Computed values

r²SCAN gives Al substituting for Ga in Sc4Rh2Ga [R-3m] (1 in 4) a lattice constant a of 4.598 Å, a lattice constant c of 21.99 Å, a mean distance from the doped site to its 14 nearest neighbours of 3.000 Å and a change in volume per atom of 0.257 %.
r²SCAN gives neutral Al on the Au site (next to 4 Al, 6 Au, 3 Mg and 1 Sc) in rhombohedral Al2Au4MgSc [R-3m, rhombohedral] (32-atom host supercell) a mean outward shift of the defect site's first shell of neighbours of -0.042 Å and a largest shift of a host atom of 0.255 Å.
r²SCAN gives a neutral W interstitial in W4C3 [R-3m] (28-atom cell) a largest shift of a host atom of 0.378 Å.
LDA gives a neutral Ag monovacancy (site 4 of 5) in orthorhombic Ag7Au5 [Pmm2, orthorhombic] (silver-rich, 36 atoms/cell) (remark: doubtful: it includes the strain energy of another functional's geometry) a defect formation energy of 1.54 eV.